Computed values

tetragonal ZrNbW4Cr2N4 (space group I4mm, tetragonal) by r²SCAN → volume 11.8 Å³/atom
monoclinic YLu7C3N (space group Cm, monoclinic) by PET-MAD-S 1.6 (machine-learned potential) → volume 20.7 Å³/atom
BaPdSeS (space group P21/m) by PBEsol → volume 26.0 Å³/atom
triclinic CsSnS3 (space group P-1, triclinic) by r²SCAN → volume 32.4 Å³/atom